Simulation summary

At the PBE level, Na4ZrCO6 [C2] (+3% biaxial strain in the (010) plane, other dimensions held) (remark: doubtful) shows a hole mass (harmonic mean over directions) of 6.223 m_e. At the PBEsol level, orthorhombic Pd₂Au [Immm] (shear strain of +6.75% between the [100] and [010] directions) shows a mean distance to the nearest neighbour of 2.715 Å, a shortest distance from Au to its first shell of neighbours of 2.725 Å and a longest distance from Au to its first shell of neighbours of 2.858 Å.